{"compound": "single gas-phase pair of neutral Nb and Au atoms", "system": "zero of energy at infinitely separated atoms, lowest electronic state obtained", "method": "scalar-relativistic r2SCAN", "remark": "not checked against measurements", "V(r = 0.35 Å) [eV]": 10843.3, "V(r = 0.4 Å) [eV]": 7456.7, "V(r = 0.45 Å) [eV]": 5205.7, "V(r = 0.5 Å) [eV]": 3696.9, "V(r = 0.6 Å) [eV]": 2010.0, "V(r = 0.7 Å) [eV]": 1168.7}
{"compound": "reactant complex of the gas-phase oxidative addition Ir(MeCp) + CH3OH → IrH(CH3O)(MeCp)", "system": "triplet electronic state", "method": "r2SCAN-D4//ωB97X-D3(BJ)", "remark": "not checked against measurements; strong spin-orbit coupling is left out", "enthalpy change from the free reactants at 298 K [kJ mol⁻¹]": -103.4}
{"compound": "non-crystalline SiO2 with 4.1 surface OH groups per square nanometer", "system": "reaction PhCOOH → C7H5O2* + H* (by O-H scission, opening one of the surface's Si-O bonds; PhCOOH = benzoic acid), A = 1.45 nm² per cell", "method": "ωB97M-V//r2SCAN+rVV10", "remark": "not checked against measurements; one patch of a glass that a learned potential made; the slab has a lower form", "reaction energy to the adsorbed products, relative to the separated reactants [eV]": -0.54}
{"compound": "Ir(111), with a quarter layer of O in fcc hollows (2×2)", "system": "band of the antisymmetric Ir-O stretch of O bonded to three Ir (8 modes per cell), in-plane cell area of 1.0 nm²", "method": "DFT-PBEsol", "avg. bond length (stretching bonds) [Å]": 2.036}
{"compound": "amorphous HfF4", "system": "reaction Hf* + 4 F* + 2 Ga(NMe2)3(g) → Hf vacancy + HfF2(NMe2)2(g) + 2 GaF(NMe2)2(g) at a top Hf atom (originally bonded to 6 F), 1.39 nm² cell", "method": "r2SCAN+rVV10", "remark": "this method missed its lab check on which materials etch; one site of one small amorphous model", "ΔE_rxn per atom removed (overall reaction) [eV]": 3.78}
{"compound": "CH3C(O)O* + O* → CH2C(O)O* + OH* on Ru(10-11)", "method": "harmonic transition-state theory on rev-vdW-DF2", "remark": "this method missed its lab check on barriers", "common logarithm of the rate constant of the forward reaction in s⁻¹ per site, at 200 °C and unit coverages": -2.5, "common logarithm of the rate constant of the forward reaction in s⁻¹ per site, at 300 °C and unit coverages": 0.0, "common logarithm of the rate constant of the forward reaction in s⁻¹ per site, at 400 °C and unit coverages": 1.7, "log10 of the backward rate constant in site⁻¹ s⁻¹ at 300 °C and unit coverages": 4.7}
{"compound": "MoSi2", "space_group": "I4/mmm, tetragonal", "system": "vanadium substitutional on Mo", "method": "PBEsol + defect scattering theory", "remark": "not checked against measurements; only the initial slope, as a whole at.% may add far less; may not be converged with the cell's size", "average residual resistivity per at.% over crystal directions, dilute limit [μΩ cm per at.%]": 14.2}
{"compound": "single gas-phase pair of neutral F and Ti atoms", "system": "zero of energy at infinitely separated atoms, lowest electronic state obtained", "method": "scalar-relativistic r2SCAN", "remark": "not checked against measurements; r2SCAN's free Ti atom has a configuration that isn't the lowest in CCSD(T)", "V(r = 1.3 Å) [eV]": 0.918, "V(r = 1.4 Å) [eV]": -2.466, "V(r = 1.5 Å) [eV]": -4.438}